First-principles data

CCHCHCHCC adsorbed on N-precovered Ir(111) with 3.9 N atoms per nm², 1.03 nm² of surface per periodic cell
functional: rev-vdW-DF2
nearest surface Ir distance from adsorbate C: 1.99 Å
d_max(C-C) within the adsorbate: 1.42 Å
internal C-H bond length of the adsorbate: 1.09 Å